First-principles data

Tl2O (P-3m1) / r²SCAN / r2SCAN electronic dielectric constant 12.99
BaGeTeO6 (P312) / r²SCAN / r2SCAN electronic dielectric constant 3.24
Ga3P2Sb (Imm2, #44) / r²SCAN / r2SCAN electronic dielectric constant 11.30
AuNaS (Cmcm, #63) / r²SCAN / r2SCAN electronic dielectric constant 5.20
copper(I) iodide (CuI) (P4/nmm, #129) / r²SCAN / r2SCAN electronic dielectric constant 5.34; vs measured: CuI (F-43m): electronic permittivity 5.5 (optical dielectric constant)
AcCs2LaO4 (P-3m1, #164) / r²SCAN / r2SCAN electronic dielectric constant 3.78
beta-indium monoselenide (P63/mmc, #194) / r²SCAN / r2SCAN electronic dielectric constant 7.08; vs measured: electronic permittivity 6.7 (β, in the basal plane, 298 K, Lorentz oscillator reflectance fit)
BeKSb (P-6m2, #187) / r²SCAN / r2SCAN electronic dielectric constant 6.89
β-GaSe (P63/mmc) / r²SCAN / r2SCAN electronic dielectric constant 6.73; vs measured: electronic permittivity 5.76 (hexagonal, along c)
AgAlCd2Te4 (I-42m, #121) / r²SCAN / r2SCAN electronic dielectric constant 7.53
Li2O5Sn2 (C2/m, #12) / r²SCAN / r2SCAN electronic dielectric constant 3.46
Br4IK (I4/mcm, #140) / r²SCAN / r2SCAN electronic dielectric constant 4.62